Calculated properties

| Formula | Symmetry | System | Theory | Remark | Result |
|---|---|---|---|---|---|
| MnRu5Si4 | P4/mmm, No. 123 | - | PBEsol | not the ground state | bulk modulus 264 GPa |
| O3SrZr | Pnma, No. 62 | +2.4% uniaxial deformation along [100] | rigid-ion Morse (force field) | - | energy relative to the unstrained cell 5.072 meV/atom; uniaxial stress, positive in tension 4.879 GPa |
| CMn4 | Pm-3m, No. 221 | - | r2SCAN | - | density of states within about 0.2 eV of the Fermi level 0.734 states/eV per atom; spin polarisation near the Fermi level -32.46 %; elastic constant C44 71.95 GPa; largest spin moment on one atom 4.000 μB |
| Cd6MgS7 | R3m, No. 160 | - | PBEsol | - | mean electron effective mass 0.14 m_e |
| C10H6Tl2F4N4 | C2/m, No. 12 | 4 GPa | r2SCAN+D3(BJ) | - | lattice constant a 9.528 Å; lattice constant b 8.519 Å; lattice constant c 6.614 Å; density 4.125 g/cm³; mean distance to the nearest neighbour 1.367 Å; shortest distance from N to its first shell of neighbours 1.324 Å |
| Nb2Co3Al | P4/mmm | +4.5% biaxial strain in the (110) plane | OFR2 | - | density of states within about 0.2 eV of the Fermi level 0.902 states/eV per atom |
| BiBrCa4Te2 | Cmme, No. 67 | - | HSE06 | - | energy relative to the I4/mmm order 17.24 meV/atom |
| C16H4Br4N4 | P-1 | +3.6% biaxial strain in the (100) plane | HSE06+D3 | - | calculated band gap 2.4 eV |
| Cu3Ti3W | R3m, No. 160 | - | PBEsol | - | formation energy 0.1 eV/atom |
| AlKSe2 | C2/c, No. 15 | - | PBEsol | - | density 3.176 g/cm³; mean distance to the nearest neighbour 2.633 Å; lattice constant a 8.040 Å; lattice constant b 11.00 Å; lattice constant c 6.070 Å; β of the conventional cell 119.2 ° |
| Nb2Re2S7Te | Pm, No. 6 | +1.5% uniaxial deformation along [010] | r2SCAN+D3(BJ) | - | hole mass (harmonic mean over directions) 0.968 m_e; energy relative to the unstrained cell 2.567 meV/atom; uniaxial stress, positive in tension 2.800 GPa |
| Cu2SnTe3 | Imm2, No. 44 | - | PET-OMat-S (machine-learned potential) | - | volume 29 Å³/atom |